{"formula": "CoNi2", "sg": "Immm", "case": "interstitial Cu", "xc": "DFT (r2SCAN)", "change in total cell magnetisation on addition of one copper atom [Bohr magnetons]": 0.41}